Calculated properties

alpha-Al2O3 in R-3c, #167, Tc_{Al} center, total spin moment of 2 μB in the +2 charge state and 3 μB in the +1 charge state by r2SCAN → mass-weighted displacement ΔQ between charge states +2 and +1 0.98 amu^½ Å, ΔR_max between charge states +2 and +1 0.10 Å